AgCu2 [#139] | BEEF-vdW | calculated energy gap: 0.00 eV